Crystal & System & Theory & Remark & Result \\
\hline
a-InGaZnO4 (cooling rate 270 K/ps) & In atom (neighbours O at 2.13, 2.15, 2.19 and 2.21 Å; nearest metal Zn at 3.01 Å; 1.92 Å from the defect) with the most spin in its sphere at an O vacancy (charge +1; the missing O was bonded to 1 In and 2 Zn; nearest metals Zn at 1.7 Å, In at 1.9 Å, Zn at 2.3 Å, In at 3.3 Å and Zn at 3.3 Å) & HSE06 on r²SCAN geometries & not checked against measurements; a learned potential made the glass; it may ionize in a larger cell; this method's Ga and In couplings were 30 to 70% too small in two measured radicals; the isotropic part lacks core polarization; this form is never the stable one in HSE06 & isotropic ¹¹⁵In hyperfine coupling 4252 MHz; principal ¹¹⁵In hyperfine value (smallest in size) 4166 MHz; principal ¹¹⁵In hyperfine value (middle in size) 4173 MHz; principal ¹¹⁵In hyperfine value (largest in size) 4417 MHz \\
methylated amorphous SiO2 (a model of SiOCH), with 2.8 Si-CH3 and 1.4 OH per nm² & inhibitor layer of phenol (bound by phenol → C6H5O* + H*, opening a bond of the surface), 1.45 nm² cell, 0.7 molecules per nm² & r²SCAN+rVV10 & one patch of a glass that a learned potential made; the slab may have a lower form; this layer may not form & mean length of the O-Si bonds to the surface 1.63 Å; mean Bader charge of a molecule's largest adsorbed fragment -0.83 e; change in the cell's dipole moment from the uninhibited surface (positive if its positive end points outward) 0.33 e Å \\